Computed values

Calculations on H/Ni(111) (single adatom) with transition-state theory on r2SCAN+rVV10 with RPBE's prefactor (remark: this method missed its lab check on barriers) yield a rate per path of hopping in the easiest direction (25 °C) of 4.2e+10 s⁻¹, a rate per path of hopping in the easiest direction (100 °C) of 1.4e+11 s⁻¹ and a rate per path of hopping in the easiest direction (250 °C) of 5.4e+11 s⁻¹. Calculations on the anation of [RuF5(H2O)]⁻ by F⁻ to [RuF6]²⁻ in aqueous media (leaving group H2O) with r2SCAN-D4/SMD//B3LYP-D4 with 12 explicit outer waters (remark: the same calculation in ωB97M-V/SMD missed its lab check; the method's mean absolute error on like measurements is 1.9 log units) yield a log10 of the binding constant at 25 °C of -3.3. With scalar-relativistic CCSD(T), we obtain for a single gas-phase pair of neutral Ti and Sr atoms (lowest electronic state found, relative to the separate atoms) (remark: not checked against measurements) an interaction energy (0.9 Å apart) of 202.3 eV, an interaction energy (1 Å apart) of 131.5 eV, an interaction energy (1.1 Å apart) of 86.77 eV, an interaction energy (1.2 Å apart) of 57.80 eV, an interaction energy (1.3 Å apart) of 39.05 eV and an interaction energy (1.4 Å apart) of 26.53 eV. With ωB97M-V/SMD//B3LYP-D4, we obtain for water attack on the SiN_x model cluster Si(OH)3-N(SiH3)2 in the aqueous phase with rupture of the Si–N bond (3 further explicit waters, in pure water, associative path) (remark: this method missed its lab check; ωB97M-V's Si-N barriers are far below those from measured etch rates) a gas-phase electronic part of the Gibbs energy barrier at 25 °C of 18.6 kJ/mol, a continuum solvation part of the Gibbs energy barrier at 25 °C of 21.2 kJ/mol, a zero-point part of the Gibbs energy barrier at 25 °C of 8.0 kJ/mol, a thermal enthalpy part of the Gibbs energy barrier at 25 °C of -7.0 kJ/mol and an entropic (-TΔS) part of the Gibbs energy barrier at 25 °C of 61.2 kJ/mol. With RPBE on rescaled r2SCAN geometries, we obtain for a free-standing 1.28 nm diameter [110] nanowire of Al (space group Fm-3m) (23 atoms per repeat) (remark: not checked against measurements) an excess energy over the bulk crystal (0 K) of 0.280 eV/atom and an excess energy per nominal surface area (0 K) of 0.87 J/m². Calculations on one Cd atom on freestanding single-layer h-BN with an isolated B monovacancy with rev-vdW-DF2 on r2SCAN+rVV10 geometries (remark: the same calculation in r2SCAN+rVV10 missed its lab check) yield a binding energy (at its deepest site, against the free atom, positive if bound) of 2.73 eV, an energy relative to the free atom (at the transition state for passing through) of -1.02 eV, an energy relative to an adatom on the pristine sheet (at its deepest site) of -2.60 eV and an energy relative to an adatom on the pristine sheet (at the transition state for passing through) of -0.89 eV. With PBE0-D3(BJ) on r2SCAN+rVV10 geometries, we obtain for the reaction Si-N + HF → Si-F + H-N of one molecule with one Si-N bond in hydrogenated amorphous silicon carbonitride (SiCN:H) with 39% H (modelled as Si36N22C28H54) (at one 1.77 Å bond picked as typical, with the attacked Si bonded to 1 N and 3 C, and the leaving N to 3 Si at angles of 113° and 119° to the bond) (remark: the glass is a bond-switching model; the highest of 2 saddles) a theoretical gap of the cell at Γ (at the transition state) of 5.54 eV. Calculations on N2H4 adsorbed on amorphous Al2O3 with 7.2 OH per nm² (coverage 0.90 per nm², intact) with ωB97M-V//r2SCAN+rVV10 (remark: not checked against measurements; one small patch, and a learned potential made the glass; the surface is metastable, as it has a lower form) yield an adsorption energy (negative if bound) of -1.49 eV. Calculations on gaseous CHF2CF2CH2F (name: 1,1,2,2,3-pentafluoropropane) with binary-encounter-Bethe (BEB) theory on Hartree-Fock orbitals with an ωB97M-V threshold (remark: not checked against measurements; its ionization threshold is unsure) yield a total electron-impact ionization cross section at 200 eV of 9.08 Å², a total electron-impact ionization cross section at 500 eV of 6.04 Å² and a total electron-impact ionization cross section at 1000 eV of 3.86 Å². Calculations on the complex formed by a N dopant on an O site and a Ga interstitial (N_O–Ga_i) in beta-gallia (charge 0, on the O site with 3 Ga at 1.84 to 1.94 Å) with r2SCAN yield a Bader charge of Ga (one atom 1.0 Å from the defect's centre) of 1.25 e, a Bader charge of Ga (mean over 2 atoms 2.1 Å from the defect's centre) of 1.82 e, a Bader charge of O (one atom 2.2 Å from the defect's centre) of -1.32 e, a Bader charge of O (mean over 2 atoms 2.3 Å from the defect's centre) of -1.31 e, a Bader charge of Ga (one atom 2.7 Å from the defect's centre) of 1.94 e and a Bader charge of Ga (mean over 2 atoms 3.1 Å from the defect's centre) of 1.92 e. Calculations on the reaction N-H* + HfCp(NMe2)3 → N-Hf(C5H5)(NMe2)2* + HNMe2 (HfCp(NMe2)3 = (cyclopentadienyl)tris(dimethylamido)hafnium) at a full inhibitor layer of butylamine (bound by BuNH2 → C4H11N*; 1.7 per nm²), less one molecule per cell, on a-Si3N4 slab terminated by NH2 (4.3 nm⁻²) and NH (4.3 nm⁻²) (1.16 nm² cell) with rev-vdW-DF2//r2SCAN+rVV10 (remark: not checked against measurements; its edge-sharing tetrahedra may be unusually reactive; one patch of a glass that a learned potential made; the slab has a lower form) yield a transition-state energy (relative to the separated reactants) of 0.02 eV, an activation barrier (from the adsorbed state) of 1.08 eV, a shift of the transition-state energy by the inhibitor (inhibited less uninhibited surface, each at its best site) of 0.33 eV and a reaction energy (from the separated reactants to the separated products) of -0.70 eV. With rev-vdW-DF2, we obtain for the reaction Ru(dmbd)* + O* → Ru* + CH3C(CH2)C(CH2)(CH3)O* on Ru(0001) (dmbd: 2,3-dimethylbutadiene) (remark: the saddle is only one stage's, and another may be higher; DFT didn't follow the whole path) a Ru-C distance in the transition state (breaking bond) of 2.12 Å, a C-O distance in the transition state (forming bond) of 1.83 Å, a magnitude of the transition state's imaginary frequency (rigid slab) of 393 cm-1, a net Bader charge on the adsorbate in the transition state of -0.89 e and a zero-point correction to the forward barrier of -0.11 eV. With B2GP-PLYP-D3(BJ)//ωB97X-D3(BJ), we obtain for the gas-phase electron-impact dissociative ionization RhH2Cl + e⁻ → Cl⁺ + RhH2 + 2e⁻ (remark: not checked against measurements; a species has a lower, rearranged form) a thermochemical threshold energy at 0 K of 16.03 eV. Calculations on zinc blende Ga0.75Sc0.25N with Y on 16.7% of the cation sites (stress-free, one quasi-random Ga28Sc12Y8N48 cell) with LDA (remark: not checked against measurements) yield an energy relative to the wurtzite phase of 74.0 meV per formula unit. With rev-vdW-DF2//r2SCAN+rVV10, we obtain for acetylacetone (enol) adsorbed on Si(111), with one H on each top Si atom (coverage 0.87 per nm², intact) (remark: not checked against measurements; at best metastable, as a reacted form is lower in r2SCAN+rVV10) an adsorption energy (negative if bound) of -0.36 eV. Calculations on a suspended (111)-oriented film, 1.18 nm in thickness, of scandium trialuminide (space group #221) (5 atomic layers, with 3.5 F atoms/nm² adsorbed in an ordered layer on the top face, 300 K, current along [10-1]) with r2SCAN (remark: not checked against measurements) yield a ballistic conductance per width of 4.80 G₀/nm, a ballistic conductance per cross-sectional area of 0.316 ×10¹⁵ S/m², a ratio to the bulk's ballistic conductance per area of 0.552, a ratio to the bulk's conductivity (at the same constant relaxation time) of 0.232 and a ratio to the clean film's ballistic conductance (along the same crystal direction) of 0.928. Calculations on B3-type GaN with Gd at 4.17% cation-site occupancy (stress-free, one quasi-random Ga46Gd2N48 cell) with r2SCAN (remark: not checked against measurements) yield a lattice constant a of 4.533 Å. Calculations on the reaction Rh(cod)* + O* → Rh* + cyclo[CH(O)CH2CH2CHCHCH2CH2CH]* on Rh(211) (cod: 1,5-cyclooctadiene) with optB88-vdW//rev-vdW-DF2 (remark: this method puts whole depositions too far uphill) yield a reaction energy (each species adsorbed separately) of 1.01 eV. Calculations on one Ne atom on free-standing pristine monolayer 1T-PtSe2 (at the transition state for passing through) with r2SCAN+rVV10 (remark: bonds of the sheet break open) yield a distance from the sheet's mid-plane of 0.01 Å, a Bader charge of Ne of -0.07 e, a shortest distance from the guest Ne to the sheet's Pt of 2.32 Å, a widening of the opening (mean in-plane move of the nearest atoms away from the guest) of 0.40 Å, a largest displacement of an atom of the sheet of 1.24 Å and a net spin moment of 0.00 μB. Calculations on the etch step (*O)2SiF2 + CHF3(g) → (*O)SiF3 + *OCHF2 (CHF3 breaking the Si-O back bond) on amorphous SiO2 with 4.1 × 10¹⁴ F atoms/cm² (at the Si that starts bonded to F at 1.56, F at 1.58, O at 1.60 and O at 1.61 Å, whose 1.61 Å bond breaks, 1.45 nm² cell) with HSE06-D3(BJ)//r2SCAN+rVV10 with a CCSD(T) cluster correction (remark: not checked against measurements; one patch of a glass that a learned potential made; one site of one small amorphous model; the surface is metastable, as it has a lower form) yield an adsorption energy before reaction (negative if bound) of -0.27 eV and a reaction energy (from the separated reactants to the product) of -0.12 eV. Calculations on MoBr4 on the (110) surface of molybdenum precovered with 23.2 boron atoms per nm² (1.12 nm² cell) with optB88-vdW//rev-vdW-DF2 (remark: the same calculation in rev-vdW-DF2 missed its lab check on clean surfaces; an adsorbed state may be short-lived; it may split as it lands; it binds differently on the clean surface) yield a change in adsorption energy from the clean surface (positive if weaker) of 5.42 eV. Calculations on the second intermediate in the cleavage of the Si–O bond of the SiO2 cluster model SiF3-OSi(OH)2F by OH⁻ in aqueous solution (3 further explicit waters, etchant at 1 mol/L, associative path; at this point: adduct) with B3LYP-D4/C-PCM yield a Si-O distance (bond to the leaving group) of 1.659 Å. With PBE0-D3(BJ)/SMD//B3LYP-D4, we obtain for water attack on the SiN_x model cluster Si(NHSiH3)(NH2)2-NH2 in the aqueous phase with rupture of the Si–N bond (3 further explicit waters, in pure water, associative path) (remark: this method missed its lab check) a Gibbs energy of the reactant complex relative to the separated reactants (25 °C) of 1.5 kJ/mol, a Gibbs energy of the first transition state relative to the separated reactants (Si-O forms, 25 °C) of 72.5 kJ/mol, a Gibbs energy of the first intermediate relative to the separated reactants (adduct, 25 °C) of -10.0 kJ/mol, a Gibbs energy of the second transition state relative to the separated reactants (H transfer, 25 °C) of 9.3 kJ/mol, a Gibbs energy of the second intermediate relative to the separated reactants (adduct, 25 °C) of -5.7 kJ/mol and a Gibbs energy of the third intermediate relative to the separated reactants (adduct, 25 °C) of -22.2 kJ/mol. Calculations on tetragonal (P42/nmc) ZrO2 with Al on 6.25% of the cation sites, Gd on 6.25% of the cation sites and compensating vacancies on 3.12% of the O sites (stress-free, one quasi-random Zr28Al2Gd2O62 cell) with HSE06 (remark: not checked against measurements; 4f levels left out) yield a theoretical band gap (counting any defect levels) of 5.55 eV.